Calculated properties

| compound | symmetry | system | method | remark | mean electron mass [electron masses] |
|---|---|---|---|---|---|
| Ge₆SSe₃Te₂ | No. 156 | +3% biaxial strain parallel to (0001), zero out-of-plane strain | r²SCAN | - | 0.28 |
| C20H17ClN2O4 | P1 | at 1.5 GPa | r2SCAN+D3(BJ) | doubtful | 5.75 |
| CO₂ | No. 136 | under 0.5 GPa pressure | r2SCAN+D3(BJ) | - | 0.71 |
| C₁₁H₁₅CuCl₂N₂O₂ | No. 1 | - | rVV10 | doubtful: the cell isn't fully relaxed | 5.83 |